Computed values

When Co2MnWP2 [Pmn21, no. 31] is calculated with DFT (PBEsol), the net magnetization is 0.56 μB per atom.